Formula  System  Functional  Remark  Theoretical band gap (counting any defect levels) [eV]
Co-doped polar orthorhombic HfO2 (Pca2₁) with Co on 3.12% of cation sites and charge-compensating vacancies on 1.56% of O sites  no applied stress, one SQS realization with cell contents Hf31CoO63  DFT (r2SCAN)  not checked against measurements  2.20